Relaxed structures from a DFT study of gaseous NbCl5(OMe2); name: pentachloro(dimethyl ether)niobium

They can include metastable forms and fragments. An ion may have rearranged or come apart. Learned potentials proposed many of the starting structures.

The neutral form of NbCl5(OMe2) (2 C, 5 Cl, 6 H, 1 Nb and 1 O atoms, singlet), relaxed in ωB97X-D3(BJ):
15
pbc="F F F"
Nb 0.946 -0.153 1.528
Cl -0.98 -1.075 2.416
Cl 2.56 0.808 0.17
Cl 1.562 -2.238 0.737
Cl 0.048 1.961 1.841
Cl 2.164 -0.206 3.406
C -1.605 0.514 -0.472
O -0.324 -0.131 -0.399
C 0.243 -0.329 -1.702
H -2.25 -0.06 -1.155
H -1.482 1.546 -0.834
H -2.038 0.518 0.532
H 1.148 -0.934 -1.589
H 0.494 0.644 -2.152
H -0.487 -0.865 -2.327

The cation of NbCl5(OMe2) (2 C, 5 Cl, 6 H, 1 Nb and 1 O atoms, charge +1, doublet), relaxed in ωB97X-D3(BJ):
15
pbc="F F F"
Nb 0.894 -0.65 1.4
Cl -1.022 -1.165 2.411
Cl 2.475 0.853 0.291
Cl 1.509 -2.428 0.208
Cl 0.689 1.747 1.851
Cl 2.232 -0.981 3.126
C -1.574 0.695 -0.269
O -0.36 -0.099 -0.356
C 0.107 -0.144 -1.732
H -2.323 0.252 -0.94
H -1.348 1.73 -0.565
H -1.934 0.666 0.763
H 0.987 -0.792 -1.778
H 0.365 0.874 -2.056
H -0.698 -0.559 -2.354

The anion of NbCl5(OMe2) (2 C, 5 Cl, 6 H, 1 Nb and 1 O atoms, charge -1, doublet), relaxed in ωB97X-D3(BJ):
15
pbc="F F F"
Nb 0.924 -0.119 1.496
Cl 2.499 0.912 0.045
Cl -1.038 -1.087 2.409
Cl 0.053 2.085 1.984
Cl 1.676 -2.307 0.812
Cl 2.233 -0.149 3.428
C -1.541 0.652 -0.515
O -0.368 -0.149 -0.411
C 0.165 -0.522 -1.678
H -2.275 0.134 -1.156
H -1.29 1.639 -0.939
H -1.943 0.78 0.495
H 1.013 -1.19 -1.491
H 0.505 0.373 -2.225
H -0.613 -1.051 -2.254

The neutral form of NbCl4(OMe2) (2 C, 4 Cl, 6 H, 1 Nb and 1 O atoms, doublet), relaxed in ωB97X-D3(BJ):
14
pbc="F F F"
Nb 0.174 0.761 1.669
Cl 2.108 -0.418 1.276
Cl -1.795 -0.211 2.322
Cl 0.834 1.48 3.747
Cl -0.235 2.833 0.784
C -0.614 -1.436 -0.566
O -0.34 -0.036 -0.405
C 0.357 0.49 -1.545
H -1.187 -1.585 -1.494
H -1.211 -1.757 0.295
H 0.332 -1.999 -0.606
H -0.239 0.297 -2.45
H 0.469 1.569 -1.396
H 1.346 0.011 -1.63

The cation of NbCl4(OMe2) (2 C, 4 Cl, 6 H, 1 Nb and 1 O atoms, charge +1, singlet), relaxed in ωB97X-D3(BJ):
14
pbc="F F F"
Nb 0.162 0.751 1.689
Cl 1.995 -0.486 1.377
Cl -1.753 -0.201 2.279
Cl 0.736 1.427 3.718
Cl 0.022 2.77 0.785
C -0.582 -1.429 -0.554
O -0.317 -0.011 -0.369
C 0.314 0.525 -1.564
H -1.255 -1.544 -1.415
H -1.068 -1.812 0.349
H 0.368 -1.956 -0.73
H -0.281 0.217 -2.434
H 0.319 1.616 -1.489
H 1.34 0.134 -1.641

The anion of NbCl4(OMe2) (2 C, 4 Cl, 6 H, 1 Nb and 1 O atoms, charge -1, triplet), relaxed in ωB97X-D3(BJ):
14
pbc="F F F"
Nb 0.148 0.778 1.736
Cl 2.073 -0.59 1.288
Cl -1.919 -0.281 2.312
Cl 0.773 1.506 3.932
Cl 0 2.933 0.707
C -0.673 -1.394 -0.613
O -0.412 -0.002 -0.481
C 0.408 0.475 -1.541
H -1.165 -1.588 -1.583
H -1.339 -1.679 0.209
H 0.269 -1.966 -0.547
H -0.087 0.275 -2.509
H 0.529 1.554 -1.398
H 1.394 -0.02 -1.512
